First-principles data

## Ac2NHTe (I-4m2)
r2SCAN shifted to the HSE06 gap results
long-wavelength index of refraction: 2.63
optical permittivity ε_opt: 6.92
real refractive index (589 nm): 2.84
birefringence Δn at long wavelengths: 0.033
Δn at 589 nm: 0.026
direct absorption onset at α = 1 μm⁻¹: 1.98 eV

## Ba3Bi2Sb4 (C2/m)
r2SCAN+rVV10 results
L*: 72
a* coordinate in CIELAB color space: 2
CIELAB b*: -3
chroma C*: 3

## Al2SiS (I-42d)
HSE06 hybrid DFT results
calculated band gap E_g: 1.75 eV

## Cu3MgMn4O12 (Im-3)
r2SCAN meta-GGA results
mean atomic spin moment of copper including its induced spin density: 0.81 Bohr magnetons
mean atomic spin moment of manganese including its induced spin density: 2.85 Bohr magnetons